Calculated properties

Task: estimate the PBEsol result for As2Ga2InN in Cm, #8.
Answer: aggregate shear-wave velocity VS 2.651 km/s and Debye characteristic temperature from elastic data 325.4 K

Task: estimate the WC result for SrO3 in Aea2.
Answer: aggregate shear-wave velocity VS 2.064 km/s and Debye characteristic temperature from elastic data 286.2 K

Task: estimate the LDA result for Al2As2InP in I-4m2, #119.
Answer: aggregate shear-wave velocity VS 2.992 km/s and Debye characteristic temperature from elastic data 349.1 K

Task: estimate the HISS result for Rb3LuBr4Cl2 in P-1.
Answer: aggregate shear-wave velocity VS 1.257 km/s and Debye characteristic temperature from elastic data 124.3 K

Task: estimate the MACE-MPA-0 (machine-learned potential) result for Al3GaY2Zn4 in C222, #21.
Answer: aggregate shear-wave velocity VS 3.075 km/s and Debye characteristic temperature from elastic data 384.2 K

Q: What does PBEsol give for Ge2Al3GaO8 in P1?
A: The aggregate shear-wave velocity VS is 2.794 km/s and the Debye characteristic temperature from elastic data is 384.3 K.

Task: estimate the r2SCAN result for BaCuScTe3 in Cmcm, #63.
Answer: aggregate shear-wave velocity VS 2.007 km/s and Debye characteristic temperature from elastic data 214.7 K

Q: What does PBEsol give for Cd3MgSTe3 in Pm, #6?
A: The aggregate shear-wave velocity VS is 1.650 km/s and the Debye characteristic temperature from elastic data is 175.4 K.